Q: What does DD-r²SCAN give for the Al(Hf)–N(O) pair in orthorhombic HfO2 in #29 (global-minimum configuration found for each charge state) (remark: the supercell may bias an open shell's anisotropy; not checked against measurements)?
A: The lowest principal value of the elastic dipole (positive if it expands the crystal) (charge +1, Fermi level at the valence band top) is -0.1 eV, the middle principal value of the elastic dipole (positive if it expands the crystal) (charge +1, Fermi level at the valence band top) is 1.4 eV and the highest principal value of the elastic dipole (positive if it expands the crystal) (charge +1, Fermi level at the valence band top) is 4.1 eV.

Task: estimate the HSE06-D3(BJ)//r²SCAN+rVV10 with a ωB97M-V cluster correction result for the reaction Ge-H* + MoO2Cl2 → Ge-Cl* + MoHO2Cl (ligand's swap with surface hydrogen) on Ge(100)-(2×1), with one H on each dimer atom (1.28 nm² cell) (remark: not checked against measurements).
Answer: activation barrier (from the adsorbed state) 0.93 eV, transition-state energy (relative to the separated reactants) 0.30 eV, reverse barrier (from the adsorbed products) 0.45 eV and overall barrier (largest rise from any state to a later one, desorption included) 1.10 eV

Q: What does optB88-vdW//rev-vdW-DF2 give for Mo(111) with adsorbed CH2CCHC(CH2)OH (remark: the same calculation in rev-vdW-DF2 missed its lab check on binding energies)?
A: The harmonic free energy of adsorption at 10 Pa (200 °C) is -2.34 eV, the harmonic free energy of adsorption at 10 Pa (300 °C) is -2.02 eV and the harmonic free energy of adsorption at 10 Pa (400 °C) is -1.71 eV.

Q: What does HSE06 on r²SCAN+rVV10 geometries give for B-doped wurtzite Ga0.75Sc0.25N with B on 4.17% of cation sites (unstressed, one Ga34Sc12B2N48 SQS, uniform polarity inversion across the flat-layer hexagonal state) (remark: not checked against measurements)?
A: The switching barrier is 257.1 meV per formula unit.

Task: estimate the r²SCAN on r²SCAN+rVV10 geometries result for a surface O atom (bonded to Si, and to Ga of the adsorbate; accepting an H bond from O; 0.4 Å below the adsorbate-free surface's top heavy atom) beside reacted Ga(NMe2)3 (turned into C6H19GaN3 (with H from the slab, on O)) on silanol-terminated SiO2 (α-cristobalite, (101) face) with 4.9 single ≡Si–OH sites per nm² (adsorbed at a surface density of 0.61 × 10¹⁴ per cm²) (remark: other products may be lower).
Answer: Bader charge of O (ground state) -1.50 e and Bader charge of O (with the core hole, counting its charge) -0.85 e

Q: What does r²SCAN with semicore states give for an O atom (bonded to 4 In at 2.15 to 2.39 Å) in a-In–Ga–Zn–O with cation ratio In:Ga:Zn = 5:1:3 (defect-free quenched configuration #4) (remark: such values missed their lab check; a learned potential made the glass; the sign means little, as η is near 1)?
A: The quadrupole coupling C_Q of ¹⁷O is -2.58 MHz.

Task: estimate the PBEsol ΔSCF on r²SCAN+rVV10 geometries result for a surface Zn atom (bonded to 3 O, and to Cl of the adsorbate; 1.7 Å below the adsorbate-free surface's top heavy atom) beside intact adsorbed ZrCl4 on pristine am-InGaZnO4 surface (adsorbed at a surface density of 0.86 × 10¹⁴ per cm²) (remark: its lab check passed, but had no case like this; one small patch, and a learned potential made the glass; its calibration, in a metal, may not carry over).
Answer: core-level Zn 2p3/2 binding energy (from the vacuum level of the adsorbate-free surface, calibrated to one measured line) 1027.53 eV

Q: What does r²SCAN + Boltzmann transport give for P-3m1 Pt2Al3(01-12) with a flat, clean surface (151 Å² surface cell) (remark: this method missed its lab check on pure metals)?
A: The diffuseness 1 - p of electron scattering (share of drift momentum lost, 0 if specular) is 0.518, the added resistivity times thickness per surface of a thick film (averaged over current directions) is 14.97 μΩ cm nm, the added resistivity times thickness per surface of a thick film (current along [2-1-10]) is 2.77 μΩ cm nm, the added resistivity times thickness per surface of a thick film (current along [01-1-1]) is 27.35 μΩ cm nm, the diffuseness 1 - p of electron scattering (share of drift momentum lost, 0 if specular) (before relaxation) is 0.507 and the added resistivity times thickness per surface of a thick film (if it were fully diffuse) is 28.88 μΩ cm nm.